Calculated properties

## near-interface Si dangling bond with three O neighbours in SiO2 on the polar 4H-SiC surfaces, 4.6 Å into the amorphous SiO2 from interface 1, the Si face, (0001), of 4H-SiC against SiO2, total charge 0, reaction: Si• + H2 → Si-H + H
HISS results
remark: one path at one site in one model; the same calculation in HSE06 missed its lab check
forward reaction barrier: 0.48 eV
activation energy for the reverse reaction, Ea,r: 0.26 eV
ΔE = E_final − E_initial: 0.22 eV

## O dangling bond (backed by one Si) near the interface of SiO2 on Si(001), 3.8 Å into the amorphous SiO2 from interface 1, total charge 0, reaction: O-H → bare O + H on a nearby anion
DFT-HSE06 results
remark: one path at one site in one model; a route with other bond changes is lower; not checked against measurements
forward reaction barrier: 2.60 eV
activation energy for the reverse reaction, Ea,r: 0.25 eV